{"formula": "rhombohedral AlLaO3", "case": "Hf_Al–N_O pair, minimum-energy configuration at every charge state", "xc": "DD-r2SCAN", "remark": "rough, as the host's stress is far from linear; not checked against measurements", "lowest principal value of the force dipole tensor at defect charge q = 0 (positive when it dilates the crystal) [eV]": 20.8, "intermediate eigenvalue of the elastic dipole tensor in charge state 0 (positive for lattice expansion) [eV]": 21.6, "elastic dipole tensor, max. principal value (q = 0, > 0 for expansion) [eV]": 29.3}
{"formula": "alpha-quartz SiO2", "case": "Hf_Si–Na_i pair, minimum-energy configuration at every charge state", "xc": "HSE06", "remark": "not checked against measurements", "algebraically smallest eigenvalue of P_ij, the elastic dipole tensor, in the +1 charge state with E_F at the valence-band edge (positive if the crystal expands) [eV]": 1.9, "middle of the three eigenvalues of the elastic dipole P, charge state q = +1, Fermi level pinned at the VBM, P > 0 for expansion [eV]": 6.4, "P_max(q = +1, E_F = E_VBM), largest eigenvalue of the elastic dipole tensor (positive = expansion) [eV]": 14.5}
{"formula": "sinoite (Si2N2O)", "case": "vanadium incorporated on the Si sublattice, minimum-energy configuration at every charge state", "xc": "DD-r2SCAN", "remark": "the supercell may bias an open shell's anisotropy; not checked against measurements", "lowest principal value of the force dipole tensor at defect charge q = 0 (positive when it dilates the crystal) [eV]": 2.6, "intermediate eigenvalue of the elastic dipole tensor in charge state 0 (positive for lattice expansion) [eV]": 7.0, "elastic dipole tensor, max. principal value (q = 0, > 0 for expansion) [eV]": 9.3}
{"formula": "4H-SiC", "sg": "P63mc", "case": "Ge_Si–O_C pair, minimum-energy configuration at every charge state", "xc": "HSE06", "remark": "not checked against measurements", "algebraically smallest eigenvalue of P_ij, the elastic dipole tensor, in the +2 charge state with E_F at the valence-band edge (positive if the crystal expands) [eV]": -2.2, "middle of the three eigenvalues of the elastic dipole P, charge state q = +2, Fermi level pinned at the VBM, P > 0 for expansion [eV]": 4.7, "P_max(q = +2, E_F = E_VBM), largest eigenvalue of the elastic dipole tensor (positive = expansion) [eV]": 4.7}
{"formula": "Au", "case": "Mo_Au–v_Au pair, ground-state configuration along the migration path", "xc": "r²SCAN", "remark": "the same calculation in PBEsol missed its lab check", "minimum principal component of the elastic dipole tensor (positive = expansive) [eV]": -7.6, "intermediate eigenvalue of the elastic dipole tensor (positive for lattice expansion) [eV]": -7.2, "largest principal value of the elastic dipole tensor (positive for lattice expansion) [eV]": -7.2}
{"formula": "GaAs", "case": "O_As–Sn_Ga pair, minimum-energy configuration at every charge state", "xc": "r²SCAN", "lowest principal value of the force dipole tensor at defect charge q = 0 (positive when it dilates the crystal) [eV]": -9.7, "intermediate eigenvalue of the elastic dipole tensor in charge state 0 (positive for lattice expansion) [eV]": -9.7, "elastic dipole tensor, max. principal value (q = 0, > 0 for expansion) [eV]": 5.3}
{"formula": "Si", "case": "Te_Si–Te_Si pair, minimum-energy configuration at every charge state", "xc": "r²SCAN", "lowest principal value of the force dipole tensor at defect charge q = 0 (positive when it dilates the crystal) [eV]": 13.8, "intermediate eigenvalue of the elastic dipole tensor in charge state 0 (positive for lattice expansion) [eV]": 13.8, "elastic dipole tensor, max. principal value (q = 0, > 0 for expansion) [eV]": 14.1}
{"formula": "zircon (ZrSiO4)", "case": "In_i, ground-state configuration along the migration path", "xc": "HSE06", "remark": "not checked against measurements", "algebraically smallest eigenvalue of P_ij, the elastic dipole tensor, in the +1 charge state with E_F at the valence-band edge (positive if the crystal expands) [eV]": 14.4, "middle of the three eigenvalues of the elastic dipole P, charge state q = +1, Fermi level pinned at the VBM, P > 0 for expansion [eV]": 22.3, "P_max(q = +1, E_F = E_VBM), largest eigenvalue of the elastic dipole tensor (positive = expansion) [eV]": 38.2}
{"formula": "ordered Hf0.5Zr0.5O2", "sg": "Pc", "case": "N_O–N_O pair, chemically ordered alloy, most stable configuration at every charge state", "xc": "HSE06", "remark": "the supercell may bias an open shell's anisotropy; not checked against measurements", "algebraically smallest eigenvalue of P_ij, the elastic dipole tensor, in the +3 charge state with E_F at the valence-band edge (positive if the crystal expands) [eV]": 10.9, "middle of the three eigenvalues of the elastic dipole P, charge state q = +3, Fermi level pinned at the VBM, P > 0 for expansion [eV]": 14.5, "P_max(q = +3, E_F = E_VBM), largest eigenvalue of the elastic dipole tensor (positive = expansion) [eV]": 24.1}
{"formula": "HfSiO4", "sg": "I41/amd", "case": "Si_Hf–Si_Hf pair, minimum-energy configuration at every charge state", "xc": "DD-r2SCAN", "remark": "not checked against measurements", "algebraically smallest eigenvalue of P_ij, the elastic dipole tensor, in the -2 charge state with E_F at the valence-band edge (positive if the crystal expands) [eV]": 13.5, "middle of the three eigenvalues of the elastic dipole P, charge state q = -2, Fermi level pinned at the VBM, P > 0 for expansion [eV]": 15.1, "P_max(q = -2, E_F = E_VBM), largest eigenvalue of the elastic dipole tensor (positive = expansion) [eV]": 25.6}
{"formula": "cubic Y2O3", "case": "Ca_Y–Zr_Y pair, minimum-energy configuration at every charge state", "xc": "DD-r2SCAN", "remark": "the supercell may bias an open shell's anisotropy; not checked against measurements", "algebraically smallest eigenvalue of P_ij, the elastic dipole tensor, in the -1 charge state with E_F at the valence-band edge (positive if the crystal expands) [eV]": -4.6, "middle of the three eigenvalues of the elastic dipole P, charge state q = -1, Fermi level pinned at the VBM, P > 0 for expansion [eV]": -3.3, "P_max(q = -1, E_F = E_VBM), largest eigenvalue of the elastic dipole tensor (positive = expansion) [eV]": 0.2}
{"formula": "GaN", "case": "Be_Ga–P_N pair, minimum-energy configuration at every charge state", "xc": "HSE06", "remark": "not checked against measurements", "algebraically smallest eigenvalue of P_ij, the elastic dipole tensor, in the -1 charge state with E_F at the valence-band edge (positive if the crystal expands) [eV]": 6.1, "middle of the three eigenvalues of the elastic dipole P, charge state q = -1, Fermi level pinned at the VBM, P > 0 for expansion [eV]": 8.5, "P_max(q = -1, E_F = E_VBM), largest eigenvalue of the elastic dipole tensor (positive = expansion) [eV]": 10.9}
{"formula": "MgO", "case": "Ga_Mg–Ga_Mg pair, minimum-energy configuration at every charge state", "xc": "DD-r2SCAN", "remark": "not checked against measurements", "lowest principal value of the force dipole tensor at defect charge q = 0 (positive when it dilates the crystal) [eV]": 11.3, "intermediate eigenvalue of the elastic dipole tensor in charge state 0 (positive for lattice expansion) [eV]": 14.0, "elastic dipole tensor, max. principal value (q = 0, > 0 for expansion) [eV]": 15.9}
{"formula": "BN", "sg": "F-43m", "case": "Zn_i, ground-state configuration along the migration path", "xc": "HSE06", "remark": "not checked against measurements", "lowest principal value of the force dipole tensor at defect charge q = 0 (positive when it dilates the crystal) [eV]": 38.2, "intermediate eigenvalue of the elastic dipole tensor in charge state 0 (positive for lattice expansion) [eV]": 43.8, "elastic dipole tensor, max. principal value (q = 0, > 0 for expansion) [eV]": 73.4}
{"formula": "wurtzite BeO", "sg": "P63mc", "case": "Cl_O–v_O pair, ground-state configuration along the migration path", "xc": "r²SCAN", "remark": "a rival form or path lies close; not checked against measurements", "algebraically smallest eigenvalue of P_ij, the elastic dipole tensor, in the +1 charge state with E_F at the valence-band edge (positive if the crystal expands) [eV]": 10.5, "middle of the three eigenvalues of the elastic dipole P, charge state q = +1, Fermi level pinned at the VBM, P > 0 for expansion [eV]": 11.3, "P_max(q = +1, E_F = E_VBM), largest eigenvalue of the elastic dipole tensor (positive = expansion) [eV]": 16.3}
{"formula": "AlN", "case": "Mg_Al–Mg_Al pair, minimum-energy configuration at every charge state", "xc": "r²SCAN", "remark": "not checked against measurements", "lowest principal value of the force dipole tensor at defect charge q = 0 (positive when it dilates the crystal) [eV]": 5.1, "intermediate eigenvalue of the elastic dipole tensor in charge state 0 (positive for lattice expansion) [eV]": 15.6, "elastic dipole tensor, max. principal value (q = 0, > 0 for expansion) [eV]": 18.6}
{"formula": "rutile SnO2", "sg": "P42/mnm", "case": "Zn on Sn's site next to a vacancy of O, in its lowest form at each charge", "xc": "DD-r2SCAN", "remark": "not checked against measurements", "lowest principal value of the force dipole tensor at defect charge q = 0 (positive when it dilates the crystal) [eV]": -5.6, "intermediate eigenvalue of the elastic dipole tensor in charge state 0 (positive for lattice expansion) [eV]": 0.4, "elastic dipole tensor, max. principal value (q = 0, > 0 for expansion) [eV]": 7.9}
{"formula": "monoclinic HfO2", "case": "In_Hf–Li_i pair, minimum-energy configuration at every charge state", "xc": "HSE06", "remark": "the supercell may bias an open shell's anisotropy; not checked against measurements", "algebraically smallest eigenvalue of P_ij, the elastic dipole tensor, in the +1 charge state with E_F at the valence-band edge (positive if the crystal expands) [eV]": 3.5, "middle of the three eigenvalues of the elastic dipole P, charge state q = +1, Fermi level pinned at the VBM, P > 0 for expansion [eV]": 7.9, "P_max(q = +1, E_F = E_VBM), largest eigenvalue of the elastic dipole tensor (positive = expansion) [eV]": 11.3}
{"formula": "alpha-Al2O3", "sg": "R-3c", "case": "Ga on Al's site next to Y on Al's site, in its lowest form at each charge", "xc": "HSE06", "remark": "not checked against measurements", "lowest principal value of the force dipole tensor at defect charge q = 0 (positive when it dilates the crystal) [eV]": 18.5, "intermediate eigenvalue of the elastic dipole tensor in charge state 0 (positive for lattice expansion) [eV]": 30.2, "elastic dipole tensor, max. principal value (q = 0, > 0 for expansion) [eV]": 30.2}
{"formula": "monoclinic ZrO2", "sg": "P21/c", "case": "Mg_Zr–Sc_Zr pair, minimum-energy configuration at every charge state", "xc": "DD-r2SCAN", "remark": "not checked against measurements", "algebraically smallest eigenvalue of P_ij, the elastic dipole tensor, in the -1 charge state with E_F at the valence-band edge (positive if the crystal expands) [eV]": -8.3, "middle of the three eigenvalues of the elastic dipole P, charge state q = -1, Fermi level pinned at the VBM, P > 0 for expansion [eV]": -2.2, "P_max(q = -1, E_F = E_VBM), largest eigenvalue of the elastic dipole tensor (positive = expansion) [eV]": 5.6}
{"formula": "Ni", "case": "Si_Ni–v_Ni pair, ground-state configuration along the migration path", "xc": "RPBE", "remark": "a rival form or path lies close; this method missed its lab check", "minimum principal component of the elastic dipole tensor (positive = expansive) [eV]": -5.9, "intermediate eigenvalue of the elastic dipole tensor (positive for lattice expansion) [eV]": -5.1, "largest principal value of the elastic dipole tensor (positive for lattice expansion) [eV]": -4.9}
{"formula": "rock-salt ZrN", "sg": "Fm-3m", "case": "Ni on Zr's site next to a vacancy of Zr, in the lowest form on its migration path", "xc": "RPBE", "remark": "a rival form or path lies close; not checked against measurements", "minimum principal component of the elastic dipole tensor (positive = expansive) [eV]": -9.4, "intermediate eigenvalue of the elastic dipole tensor (positive for lattice expansion) [eV]": -5.0, "largest principal value of the elastic dipole tensor (positive for lattice expansion) [eV]": -1.5}
{"formula": "C", "sg": "Fd-3m", "case": "Mg on C's site next to a vacancy of C, in its lowest form at each charge", "xc": "DD-r2SCAN", "remark": "the spin is unsure", "algebraically smallest eigenvalue of P_ij, the elastic dipole tensor, in the -1 charge state with E_F at the valence-band edge (positive if the crystal expands) [eV]": 6.0, "middle of the three eigenvalues of the elastic dipole P, charge state q = -1, Fermi level pinned at the VBM, P > 0 for expansion [eV]": 17.9, "P_max(q = -1, E_F = E_VBM), largest eigenvalue of the elastic dipole tensor (positive = expansion) [eV]": 30.5}
{"formula": "α-quartz GeO2", "sg": "P3121", "case": "interstitial S, in the lowest form on its migration path", "xc": "r²SCAN", "remark": "a rival form or path lies close; not checked against measurements", "lowest principal value of the force dipole tensor at defect charge q = 0 (positive when it dilates the crystal) [eV]": 2.5, "intermediate eigenvalue of the elastic dipole tensor in charge state 0 (positive for lattice expansion) [eV]": 6.2, "elastic dipole tensor, max. principal value (q = 0, > 0 for expansion) [eV]": 11.1}